First-principles data

corundum (Al2O3), Pd at the Al position by r2SCAN => nearest-neighbour Pd–O distance, charge state +1 1.98 Å, Pd displacement from the ideal lattice site, charge state +1 0.08 Å, nearest-neighbour Pd–O distance, charge state 0 1.98 Å, Pd displacement from the ideal lattice site, charge state 0 0.02 Å, nearest-neighbour Pd–O distance, charge state -1 2.07 Å, Pd displacement from the ideal lattice site, charge state -1 0.07 Å